hydrogenated amorphous silicon carbide (SiC:H) with 42% H (modelled as Si40C44H60), reaction Si-H + HCl → Si-Cl + H2 of one molecule with one Si-H bond, at one 1.49 Å bond picked for a low transition state, with the attacked Si bonded to 1 H and 3 C, and the leaving H to 1 Si, at the transition state by r2SCAN+rVV10 (remark: the glass is a bond-switching model) → Bader charge of the attacked Si 2.69 e, Bader charge of the leaving H -0.20 e, Bader charge of the molecule's Cl -0.70 e, Bader charge of the transferred H 0.13 e
SiOCN glass (H atomic fraction 11%, model stoichiometry Si40O40N18C10H14), reaction Si-O + H2 → Si-H + H-O of one molecule with one Si-O bond, product structure, for one Si–O bond (1.67 Å, Si–O–Si angle 158°) chosen for a low-lying TS, with 3 O and 1 C around the attacked Si and 2 Si around the leaving O by r2SCAN+rVV10 (remark: the glass is a bond-switching model) → Bader charge of the attacked Si 3.02 e, Bader charge of the leaving O -1.45 e, Bader charge of the molecule's attacking H -0.68 e, Bader charge of the transferred H 0.63 e